First-principles data

Compound  Case  Functional  Remark  Result
bare Ru(0001)  reaction Ru(acac)3 → C15H20O6Ru* + H* (by C-H scission; Ru(acac)3 = tris(acetylacetonato)ruthenium) at a full inhibitor layer of aniline (bound by aniline → C6H6N* + ½ H2; 1.9 per nm²), 1.57 nm² cell  rev-vdW-DF2//r2SCAN+rVV10  not checked against measurements; the top may be a constrained point on the way into the layer  apparent barrier (transition state vs. separated reactants) -0.48 eV; ΔE_TS, inhibited minus uninhibited surface, each at its best site 2.42 eV
non-crystalline HfO2 with 6.7 surface OH groups per square nanometer  reaction [C6H5N]H* + Y(MeCp)3 → [C6H5N]Y(MeCp)2* + MeCpH (Y(MeCp)3 = tris(methylcyclopentadienyl)yttrium) at a full inhibitor layer of aniline (bound by aniline + OH* → C6H6N* + H2O; 4.2 per nm²), less one molecule per cell,, 1.19 nm² cell  ωB97M-V//r2SCAN+rVV10  not checked against measurements; an unconfirmed saddle; one patch of a glass that a learned potential made  apparent barrier (transition state vs. separated reactants) 1.31 eV; E_TS − E_IS, with the adsorbed state as initial state (IS) 2.47 eV